wurtzite GaN with 25% Ca and 25% Si on the cation sublattice, stress-free, one quasi-random Ga24Ca12Si12N48 cell
functional: r²SCAN+rVV10
remark: not checked against measurements
open-circuit longitudinal sound velocity along the c axis: 7.74 km/s

wurtzite-type AlN with scandium substituted on 27.1% of the cation sites, (0001) film at -1% biaxial strain, one quasi-random Al35Sc13N48 cell
functional: r²SCAN+rVV10
remark: not checked against measurements
open-circuit longitudinal sound velocity along the c axis: 9.48 km/s

wurtzite AlN with 12.5% Mg and 12.5% Sn on the cation sublattice, stress-free, one quasi-random Al36Mg6Sn6N48 cell
functional: r²SCAN+rVV10
open-circuit longitudinal sound velocity along the c axis: 9.46 km/s

w-AlN:In with In at 16.7% of cation sites, filling adjacent (0001) cation layers successively, stress-free, Al40In8N48 cell
functional: r²SCAN
open-circuit longitudinal sound velocity along the c axis: 9.68 km/s

wurtzite AlN with 25% Ca and 25% Hf on the cation sublattice, stress-free, one quasi-random Al24Ca12Hf12N48 cell
functional: GGA-PBEsol
open-circuit longitudinal sound velocity along the c axis: 5.98 km/s

wurtzite-type GaN with lanthanum substituted on 33.3% of the cation sites, (0001) film at -1% biaxial strain, one quasi-random Ga32La16N48 cell
functional: GGA-PBEsol
remark: not checked against measurements
open-circuit longitudinal sound velocity along the c axis: 5.80 km/s

wurtzite GaN with 4.17% Sr and 4.17% Zr on the cation sublattice, stress-free, one quasi-random Ga44Sr2Zr2N48 cell
functional: r²SCAN+rVV10
remark: not checked against measurements
open-circuit longitudinal sound velocity along the c axis: 7.59 km/s

w-ZnO containing uncompensated V_O at 6.25% of the O sites, stress-free, Zn48O45 cell
functional: HSE
remark: not checked against measurements
open-circuit longitudinal sound velocity along the c axis: 5.99 km/s

wurtzite Zn0.67Mg0.33O with Li on 4.17% of the cation sites and compensating vacancies on 2.08% of the O sites, stress-free, one quasi-random Zn30Mg16Li2O47 cell
functional: r²SCAN
remark: not checked against measurements
open-circuit longitudinal sound velocity along the c axis: 6.68 km/s

wurtzite-type Al0.75Sc0.25N with lutetium substituted on 2.08% of the cation sites, stress-free, one quasi-random Al35Sc12LuN48 cell
functional: DFT-LDA
open-circuit longitudinal sound velocity along the c axis: 8.79 km/s

wurtzite AlN with In on 8.33% of the cation sites, with the dopants filling adjacent basal planes in turn, stress-free, Al44In4N48 cell
functional: r²SCAN
open-circuit longitudinal sound velocity along the c axis: 10.33 km/s

wurtzite AlN with 16.7% Ca and 8.33% Ta on the cation sublattice, stress-free, one quasi-random Al36Ca8Ta4N48 cell
functional: HSE
open-circuit longitudinal sound velocity along the c axis: 8.29 km/s

wurtzite GaN with 25% Zn and 25% Si on the cation sublattice, stress-free, one quasi-random Ga24Zn12Si12N48 cell
functional: DFT-LDA
remark: not checked against measurements
open-circuit longitudinal sound velocity along the c axis: 8.56 km/s

Al0.67Sc0.33N (wurtzite, anion-site occupancy: C 4.17%, O 4.17%), stress-free, one quasi-random Al32Sc16C2N44O2 cell
functional: r²SCAN
open-circuit longitudinal sound velocity along the c axis: 8.85 km/s

wurtzite AlN with 16.7% Zn and 16.7% Ti on the cation sublattice, (0001) film at +1% biaxial strain, one quasi-random Al32Zn8Ti8N48 cell
functional: GGA-PBEsol
remark: not checked against measurements
open-circuit longitudinal sound velocity along the c axis: 8.54 km/s

wurtzite ZnO with Be on 8.33% of the cation sites, (0001) film at +2% biaxial strain, one quasi-random Zn44Be4O48 cell
functional: GGA-PBEsol
remark: not checked against measurements
open-circuit longitudinal sound velocity along the c axis: 6.21 km/s

wurtzite AlN with 8.33% Ga and 8.33% Lu on the cation sublattice, stress-free, one quasi-random Al40Ga4Lu4N48 cell
functional: r²SCAN
open-circuit longitudinal sound velocity along the c axis: 9.18 km/s

wurtzite-type Al0.67Sc0.33N with gallium substituted on 8.33% of the cation sites, (0001) film at +2% biaxial strain, one quasi-random Al28Sc16Ga4N48 cell
functional: DFT-LDA
remark: not checked against measurements
open-circuit longitudinal sound velocity along the c axis: 8.03 km/s

wurtzite AlN with 4.17% Ca and 4.17% Si on the cation sublattice, stress-free, one quasi-random Al44Ca2Si2N48 cell
functional: r²SCAN
open-circuit longitudinal sound velocity along the c axis: 10.90 km/s

wurtzite Al0.67Sc0.33N with Hf on 12.5% of the cation sites and compensating vacancies on 4.17% of the cation sites, stress-free, one quasi-random Al24Sc16Hf6N48 cell
functional: r²SCAN
open-circuit longitudinal sound velocity along the c axis: 7.23 km/s

wurtzite-type Al0.67Sc0.33N with lanthanum substituted on 8.33% of the cation sites, (0001) film at +1% biaxial strain, one quasi-random Al28Sc16La4N48 cell
functional: DFT-LDA
remark: not checked against measurements
open-circuit longitudinal sound velocity along the c axis: 7.89 km/s

wurtzite AlN with Sr on 4.17% of the cation sites and Zr on 4.17% of the cation sites, stress-free, one quasi-random Al44Sr2Zr2N48 cell
functional: GGA-PBEsol
open-circuit longitudinal sound velocity along the c axis: 9.75 km/s

wurtzite AlN with 12.5% Li and 25% Si on the cation sublattice, stress-free, one quasi-random Al30Si12Li6N48 cell
functional: DFT-LDA
open-circuit longitudinal sound velocity along the c axis: 10.67 km/s

wurtzite AlN with 25% Sr and 25% Ti on the cation sublattice, stress-free, one quasi-random Al24Sr12Ti12N48 cell
functional: r²SCAN+rVV10
open-circuit longitudinal sound velocity along the c axis: 7.35 km/s

wurtzite Al0.67Sc0.33N with Si on 12.5% of the cation sites and compensating vacancies on 4.17% of the cation sites, stress-free, one quasi-random Al24Sc16Si6N48 cell
functional: HSE
open-circuit longitudinal sound velocity along the c axis: 8.88 km/s

wurtzite AlN with Sc on 25% of the cation sites, (0001) film at -3% biaxial strain, one quasi-random Al36Sc12N48 cell
functional: r²SCAN+rVV10
remark: not checked against measurements
open-circuit longitudinal sound velocity along the c axis: 10.04 km/s

wz-Ga0.75Sc0.25N containing compensating V_cation (2.08% of cation sites) and V_N (2.08% of N sites), stress-free, one quasi-random Ga35Sc12N47 cell
functional: DFT-LDA
remark: not checked against measurements
open-circuit longitudinal sound velocity along the c axis: 7.12 km/s

wurtzite ZnO with Cd on 33.3% of the cation sites, stress-free, one quasi-random Zn32Cd16O48 cell
functional: HSE
remark: not checked against measurements
open-circuit longitudinal sound velocity along the c axis: 5.66 km/s

wurtzite Al0.67Sc0.33N with La on 8.33% of the cation sites, stress-free, one quasi-random Al28Sc16La4N48 cell
functional: HSE
open-circuit longitudinal sound velocity along the c axis: 8.17 km/s

wurtzite-type ZnO with calcium substituted on 8.33% of the cation sites, (0001) film at -2% biaxial strain, one quasi-random Zn44Ca4O48 cell
functional: r²SCAN
remark: not checked against measurements
open-circuit longitudinal sound velocity along the c axis: 6.64 km/s

wurtzite GaN with 8.33% Zn and 8.33% Hf on the cation sublattice, stress-free, one quasi-random Ga40Zn4Hf4N48 cell
functional: DFT-LDA
remark: not checked against measurements
open-circuit longitudinal sound velocity along the c axis: 7.24 km/s

wurtzite-type AlN with yttrium substituted on 16.7% of the cation sites, (0001) film at -3% biaxial strain, one quasi-random Al40Y8N48 cell
functional: DFT-LDA
remark: not checked against measurements
open-circuit longitudinal sound velocity along the c axis: 9.55 km/s